Computed values

α-cristobalite SiO2(101) with 4.9 single silanols per nm², band of the bend of OH bonded to Si (mixed with the Si-O stretch of OH bonded to Si; motion of the slab's own bonds; one mode per cell) at the reacting site before the step O-H* + RuCp2 → O-Ru(C5H5)* + CpH, 1.6 nm² cell by r2SCAN+rVV10 => relative weight of the specified vibration in the band 61 %